r2SCAN with hybrid band edges gives amorphous Ga0.9La0.1O1.5 on GaN (remark: a learned potential made the glass) a hole tunneling barrier of 1.162 eV.

r2SCAN+rVV10 predicts that YOF (0001) (R-3m) on top of Cu (111) (Fm-3m) (remark: this method missed its lab check) has a static ε<sub>zz</sub> of the film (z along the normal) of 11.3.

DFT-r2SCAN predicts that CrB on β-Ga2O3(100) has an interface energy of 2.08 J/m2.

r2SCAN+rVV10 with HSE06 band edges predicts that the Sb<sub>2</sub>Te (0001) (P-3m1)/RbSmS<sub>2</sub> (0001) (R-3m) contact (remark: this method failed a lab check: a barrier's change between two metals on one substrate; 4f levels left out) has an n-type barrier height of 2.82 eV and a p-type barrier height of 0.27 eV.